| compound | space group | case | method | remark | result |
|---|---|---|---|---|---|
| Sc2Fe2CSn2 | No. 12 | - | vdW-DF | doubtful: it includes the strain energy of another functional's geometry | formation energy -0.31 eV per atom |
| HgIn2Se2Te2 | No. 5 | Pb(In) defect (site 1 of 2), 1 in every 10 substituted | TM | doubtful | theoretical largest gap near EF 0.436 eV; theoretical HOMO-LUMO gap 0.000 eV |
| NiAgAl2 | No. 123 | (110)-oriented surface, 6.1 Å thick layer | HSE06 hybrid DFT | - | E_vac − EF 4.58 eV |
| Ti2In2N | No. 12 | - | DFT (PBEsol) | - | average volume per atom 16.1 Å3/atom |